{"formula": "amorphous InGaZnO4 (cooled at 3 K/ps)", "case": "In atom (neighbours O at 2.10, 2.12, 2.14, 2.16, 2.20 and 2.49 Å; nearest metal Ga at 3.34 Å; 2.63 Å from the defect) at interstitial H (charge +1; as a hydroxyl; nearest metals Zn at 2.4 Å, Zn at 2.5 Å, In at 2.6 Å, In at 2.8 Å and Ga at 3.3 Å)", "xc": "LAK on r2SCAN geometries", "remark": "such values missed their lab check, which had only other elements; a learned potential made the glass", "quadrupole coupling C_Q of ¹¹⁵In [MHz]": 257, "field-gradient asymmetry η": 0.41}